DFT results

1. Ru impurity at the fcc Rh Σ9 (114)[1-10] symmetric tilt GB, solute coverage of 0.82 nm⁻²: r²SCAN (remark: this method missed its lab check) impurity segregation energy at its preferred segregation site, relative to its preferred site in bulk rhodium (negative if bound) -0.06 eV
2. O diffusion along the coincidence interface of Rh(111) with TiN(001), lattices matched 16:11 by surface cells, in-plane rotation 4.3°, TiN lattice strained to fit by 2.4% and -0.8%: r²SCAN (remark: this method missed its lab check; an idealized interface) segregation energy from the Rh lattice interior, most stable bulk site as reference (negative = stable segregation) -2.03 eV